DFT results

BaCF(010) (C2/m), 10.8 Å film by mBEEF (remark: doubtful: it includes the strain energy of another functional's geometry) → surface energy per unit area 0.5 J/m^2
RuNi3Al4 (Cmmm), Ir-on-Ru substitution, 1 in 4 by DFT-PBEsol → energy of substitution -0.4 eV
WTi2SiC4 (P3m1), Mo substituting for W, 1 in 4 by hybrid DFT (HSE06) → energy of substitution -0.1 eV
CuPtSb (F-43m), (110) surface, 10.7 Å film by AM05 → DOS within ~0.2 eV of E_F 0.529 states/eV per atom
ScZr5Rh6(010) (Cmmm), 6.9 Å film by HSEsol (remark: doubtful: it includes the strain energy of another functional's geometry) → surface energy per unit area 1.7 J/m^2
YCuS2(100) (Pnma), 6.6 Å film by DFT (r2SCAN) → surface energy per unit area 0.6 J/m^2
MgSn3Zn2O6 (Cm), neutral Zn-site vacancy (site 2 of 2), 24-atom cell, from the pure elements by r2SCAN+D3(BJ) → defect formation enthalpy ΔH_f 4.5 eV
Ag2Cr2O7 (P-1), Pb-on-Ag substitution (5-fold site), 1 in 8 by SOGGA11 → net μ_spin per cell 1 Bohr magnetons, maximum local spin moment 0.638 Bohr magnetons
In3Ga2As2PSb2 (C2) by DFT (r2SCAN) → crystallographic density D_x 5.377 g/cm^3, mean NN distance 2.571 Å, a 6.068 Å, b-axis lattice constant 30.47 Å, lattice parameter c 6.068 Å, cell angle beta (conventional cell) 90.00 °
Y3ZnGa2 (P-3m1) by MS-B86bl → DOS within ~0.4 eV of E_F 0.554 states/eV per atom
hexagonal CrSi2, Pt-on-Si substitution, 1 in 18 by DFT-PBEsol → energy of substitution 1.4 eV
AgPdAuSn4 (P2/m) by MS-PBEl → DOS within ~0.4 eV of E_F 0.372 states/eV per atom
Ti3Sb(100) (I4/mcm), 10.4 Å film by DFT (r2SCAN) → DOS within ~0.2 eV of E_F 1.230 states/eV per atom
Mn2Pd3 (I4/mmm), (001) surface, 15.5 Å film by MACE-MPA-0 (machine-learned potential) (remark: not the ground state) → surface energy per unit area 1.4 J/m^2
Pd7SnPb7 (Pm) by DFT (r2SCAN) (remark: doubtful: the cells may differ in a second way, such as a distortion that only some of them made, so their differences needn't come from the stated change) → average bond length from Sn to its 5 closest atoms 2.805 Å
Mg3Cu2Zn2P4 (P-3m1) by hybrid DFT (HSE06) → DOS within ~0.4 eV of E_F 0.026 states/eV per atom
MgGa5O8 (F-43m) by LDA (VWN) → DOS within ~0.4 eV of E_F 0.085 states/eV per atom
Nb2W (I4/mmm), (001) surface, 19.4 Å film by DFT (LDA) → DOS within ~0.2 eV of E_F 1.072 states/eV per atom
CaTiIr2Ge (I-4m2), neutral Ti-site vacancy, 25-atom cell by optB88-vdW → DOS within ~0.4 eV of E_F 0.620 states/eV per atom
ZnBi2F8 (C2/m) by hybrid DFT (HSE06) → theoretical width of the largest electronic gap close to E_F 6.201 eV, theoretical HOMO-LUMO energy gap ΔE_HL 6.201 eV
Pt7Ni2(11-20) (P-31m), 4.7 Å film by DFT-PBEsol → DOS within ~0.2 eV of E_F 1.607 states/eV per atom, degree of spin polarisation around E_F -19.57 %, maximum local spin moment 0.644 Bohr magnetons
SrPdCuAsSb (P4/nmm) by PET-OMat-S (machine-learned potential) → incompressibility 74 GPa
Mo2SSe2Te (R3m), neutral Mo-on-Te antisite, 24-atom cell, from the pure elements by rVV10 → defect formation enthalpy ΔH_f 3.6 eV
L12 Ni3Si by r2SCAN+SOC → DOS within ~0.4 eV of E_F 0.599 states/eV per atom
MgCu2Zn4 (R-3m), (10-11) surface, 10.8 Å film by hybrid DFT (HSE06) → theoretical bandgap energy 0.0 eV
CaLaAgTe3(010) (P21/m), 8.7 Å film by DFT (LDA) → EA 4.0 eV
BaCo2F6(11-20) (P-31m), 8.0 Å film by hybrid DFT (HSE06) → maximum local spin moment 2.731 Bohr magnetons
KO2Cl (Cmcm), Te-on-Cl substitution, 1 in 8 by r2SCAN+D3(BJ)-ATM → net μ_spin per cell 1 Bohr magnetons
anti-B-sesquioxide-type Mg3N2(100) (C2/m), 15.3 Å film by r2SCAN+rVV10 → EA 3.3 eV
InSnBi (I4mm), (100) surface, 5.4 Å film by HSEsol (remark: doubtful) → DOS within ~0.2 eV of E_F 0.372 states/eV per atom
Rb2MnHgCl6 (Fm-3m), (100) surface, 14.4 Å film by hybrid DFT (HSE06) (remark: not the ground state) → ionisation energy 6.8 eV
CaPdAlSi2(100) (I-4m2), 6.1 Å film by DFT-PBEsol → E_vac − E_F 4.2 eV